Calculated properties

Crystal & System & Method & Remark & Result \\
\hline
bare tetragonal SrTiO3(001), TiO2-ended & ordered monolayer of the thiol C6H6S (R-SH → RS* + H*, R = phenyl, H* on a surface anion) & BEEF-vdW on rev-vdW-DF2 geometries & not checked against measurements; a small difference, which magnifies errors & ΔE per added molecule (2.20 → 3.30 molecules/nm², ΔE < 0 favorable) -0.2 eV \\
bare RuO2(110) surface & ordered monolayer of the sulfonic acid C4H10O3S (R-SO3H → RSO3* + H*, R = butyl, H* on a surface anion) & r2SCAN+rVV10 on rev-vdW-DF2 geometries & not checked against measurements; r2SCAN+rVV10's magnetism here may be an artefact; a small difference, which magnifies errors; at one density or more, without spin, though the layer may be magnetic & ΔE per added molecule (2.55 → 3.40 molecules/nm², ΔE < 0 favorable) -1.3 eV \\
bare (100)-oriented copper surface & ordered monolayer of the phosphonic acid C11H23O3P (R-PO(OH)2 → RPO3H* + ½ H2, R = undec-10-enyl) & r2SCAN+rVV10 on rev-vdW-DF2 geometries & not checked against measurements; a small difference, which magnifies errors & ΔE per added molecule (3.94 → 4.51 molecules/nm², ΔE < 0 favorable) -3.6 eV \\
rutile TiO2, clean (110) surface & ordered monolayer of the carboxylic acid C7H6O2 (R-COOH → RCOO* + H*, R = phenyl, H* on a surface anion) & r2SCAN+rVV10 on rev-vdW-DF2 geometries & not checked against measurements; sensitive to the slab's thickness; a small difference, which magnifies errors & ΔE per added molecule (2.61 → 3.49 molecules/nm², ΔE < 0 favorable) -1.6 eV \\
Al2O3(1-102) (α phase, clean surface) & ordered monolayer of the thiol C6H6S (R-SH → RS* + H*, R = phenyl, H* on a surface anion) & BEEF-vdW on rev-vdW-DF2 geometries & not checked against measurements; a small difference, which magnifies errors & ΔE per added molecule (2.74 → 4.11 molecules/nm², ΔE < 0 favorable) -0.9 eV \\
bare (111)-oriented rhodium surface & ordered monolayer of the alkyne C8H6 (R-C≡CH → RCC* + ½ H2, R = phenyl) & optB88-vdW on rev-vdW-DF2 geometries & not checked against measurements; a small difference, which magnifies errors & ΔE per added molecule (3.22 → 4.02 molecules/nm², ΔE < 0 favorable) -2.7 eV; ΔE per added molecule (4.02 → 4.60 molecules/nm², ΔE < 0 favorable) -0.9 eV \\
rutile SnO2, clean (110) surface & ordered monolayer of the sulfonic acid C18H38O3S (R-SO3H → RSO3* + H*, R = octadecyl, H* on a surface anion) & optB88-vdW on rev-vdW-DF2 geometries & not checked against measurements; sensitive to the slab's thickness; a small difference, which magnifies errors; at one density or more, not every molecule is bonded to the surface & ΔE per added molecule (3.11 → 4.66 molecules/nm², ΔE < 0 favorable) -3.3 eV \\
rutile GeO2, clean (110) surface & ordered monolayer of the amine C12H27N (R-NH2 → RNH2*, R = dodecyl) & optB88-vdW on rev-vdW-DF2 geometries & not checked against measurements; sensitive to the slab's thickness; a small difference, which magnifies errors & ΔE per added molecule (2.80 → 3.74 molecules/nm², ΔE < 0 favorable) -2.0 eV \\